Computed values

| crystal | space group | theory | remark | result | experiment |
|---|---|---|---|---|---|
| LaIn2N3 | P-3m1 | PBEsol | - | arithmetic mean of the Voigt and Reuss shear moduli 63.54 GPa; Hill-averaged Young's modulus 167.2 GPa; C11 246.2 GPa; C12 110.6 GPa; C13 97.12 GPa | - |
| cubic LiBaH3 (lithium barium hydride) | Pm-3m | SevenNet-0+D3(BJ) (machine-learned potential) | - | arithmetic mean of the Voigt and Reuss shear moduli 31.61 GPa; Hill-averaged Young's modulus 76.55 GPa; C11 81.87 GPa; C12 25.27 GPa; C44 34.02 GPa; Poisson's ratio (Hill) 0.211 | - |
| orthorhombic Mg3SiTe | Pmmm | MACE-MPA-0 (machine-learned potential) | - | arithmetic mean of the Voigt and Reuss shear moduli 13.82 GPa; Hill-averaged Young's modulus 37.04 GPa | - |
| AlN (aluminum nitride) | - | r2SCAN | - | arithmetic mean of the Voigt and Reuss shear moduli 134.0 GPa; Hill-averaged Young's modulus 332.2 GPa; C11 412.4 GPa; C12 139.8 GPa; C13 105.8 GPa | shear modulus = 131 GPa, Young's modulus = 300 GPa (ceramic, 95% purity, zero open porosity), C11 = 410 GPa, C12 = 149 GPa, C13 = 100 GPa (wurtzite, 300 K) |
| monoclinic ordered Hf0.5Zr0.5GeO4 | C2/m | SevenNet-0 (machine-learned potential) | - | arithmetic mean of the Voigt and Reuss shear moduli 68.68 GPa; Hill-averaged Young's modulus 173.8 GPa; Poisson's ratio (Hill) 0.266; polycrystalline P-wave velocity 5.784 km s⁻¹; shear sound speed (polycrystalline) 3.268 km s⁻¹; Debye temperature Θ_D from the average sound velocity 476.9 K | - |
| ScAlAs2 | P3m1 | PBE | - | arithmetic mean of the Voigt and Reuss shear moduli 14.87 GPa; Hill-averaged Young's modulus 41.10 GPa; C11 82.63 GPa; C12 41.79 GPa; C13 46.25 GPa | - |
| monoclinic ZnCd2CuO4 | Pm | SevenNet-0 (machine-learned potential) | - | arithmetic mean of the Voigt and Reuss shear moduli 19.32 GPa; Hill-averaged Young's modulus 54.44 GPa | - |
| Ce2ZrSe6 | P-3m1 | SevenNet-0 (machine-learned potential) | doubtful: it relaxed to a cell whose proportions differ from the given one's by over 8% | arithmetic mean of the Voigt and Reuss shear moduli 15.39 GPa; Hill-averaged Young's modulus 42.37 GPa; C11 85.39 GPa; C12 51.28 GPa; C13 49.63 GPa; C33 57.91 GPa | - |
| monoclinic ZnHg5S5Se | P2 | Stillinger-Weber (force field) | - | arithmetic mean of the Voigt and Reuss shear moduli 22.22 GPa; Hill-averaged Young's modulus 59.89 GPa; Poisson's ratio (Hill) 0.348; polycrystalline P-wave velocity 3.603 km s⁻¹; shear sound speed (polycrystalline) 1.740 km s⁻¹; Debye temperature Θ_D from the average sound velocity 200.0 K | - |
| zinc-blende ZnS | - | PET-MAD-S 1.6 (machine-learned potential) | - | arithmetic mean of the Voigt and Reuss shear moduli 33.93 GPa; Hill-averaged Young's modulus 88.45 GPa; C11 102.6 GPa; C12 61.32 GPa; C44 47.37 GPa | shear modulus = 33 GPa (cubic, polycrystal, 293 K), Young's modulus = 74.5 GPa (Cleartran grade), C11 = 102.9 GPa (sphalerite, single crystal), C12 = 65.3 GPa (cubic, 293 K), C44 = 44.3 GPa (zincblende, single crystal, 298 K) |
| monoclinic Ti2CoRuSi8 | P2/m | PET-OMat-S (machine-learned potential) | - | arithmetic mean of the Voigt and Reuss shear moduli 63.37 GPa; Hill-averaged Young's modulus 163.2 GPa; Poisson's ratio (Hill) 0.288; polycrystalline P-wave velocity 6.976 km s⁻¹; shear sound speed (polycrystalline) 3.809 km s⁻¹; Debye temperature Θ_D from the average sound velocity 510.3 K | - |
| cubic NiMo3 | Pm-3m | MACE-MPA-0 (machine-learned potential) | - | arithmetic mean of the Voigt and Reuss shear moduli 59.53 GPa; Hill-averaged Young's modulus 165.7 GPa; C11 302.3 GPa; C12 230.5 GPa; C44 83.57 GPa; Poisson's ratio (Hill) 0.392 | - |